First-principles data

Formula  Space group  Functional  Remark  Lowest optical phonon at the zone centre (negative if imaginary) [cm⁻¹]
tetragonal CoRh8  I4/mmm, no. 139  MACE-MPA-0 (machine-learned potential)  not the ground state  129.0
Hf2ZrCN2  Immm  PBEsol  -  139.2
monoclinic Ti3Pb2O8  C2/m, no. 12  PBEsol  -  73.03
rhombohedral RhCr2N  R3m, no. 160  PBEsol  -  143.1
tetragonal GaIn4NAs4  I-4, no. 82  PBEsol  -  58.45
tetragonal AlCo8  I4/mmm, no. 139  PET-OMat-S (machine-learned potential)  -  156.4
monoclinic ZrHfN2  C2/m, no. 12  PBEsol  -  141.1
orthorhombic Ga3In2As2Sb3  Imm2, no. 44  PET-OMAD-S+D3(BJ) (machine-learned potential)  -  33.02
Sc3RuRh2Ga3  P-62m  PET-OMat-S (machine-learned potential)  -  89.79
Ti5C4O  Immm  PBEsol  -  179.6
tetragonal CrCu2S4  I-42m, no. 121  rVV10  -  90.22
monoclinic Bi2Sb4SeTe8  C2/m, no. 12  SevenNet-0+D3(BJ) (machine-learned potential)  -  30.21
Zr2Ti2BiSb  I4mm  PBEsol  -  74.32
Sr4Zn  I4/m  PET-MAD-S 1.6 (machine-learned potential)  -  52.16
monoclinic CuRbTe3  C2/c, no. 15  PET-OMAD-S (machine-learned potential)  doubtful: it relaxed to a cell whose proportions differ from the given one's by over 8%  18.44
tetragonal Nb4HfN5  I4/m, no. 87  SevenNet-l3i5 (machine-learned potential)  -  100.6
tetragonal AlMnCr  I4mm, no. 107  MACE-MPA-0 (machine-learned potential)  -  193.6
tetragonal BiGaPt2Zr2  I-42d, no. 122  PET-OMat-S (machine-learned potential)  -  81.53
Ca2Pd2Bi  P4/mbm  PET-MAD-S 1.6 (machine-learned potential)  doubtful: it relaxed to a cell whose proportions differ from the given one's by over 8%  35.96
orthorhombic HfIn2O5  Cmcm, no. 63  MACE-MPA-0+D3(BJ) (machine-learned potential)  -  71.16
trigonal RhSrO6I  P312, no. 149  PBEsol  -  126.0
FePt2Ni2  R3m  PBEsol  -  51.69
monoclinic SnZrSe4  P21/m, no. 11  rVV10  -  38.28
trigonal K6O2Se  P-31m, no. 162  MACE-MPA-0 (machine-learned potential)  -  38.33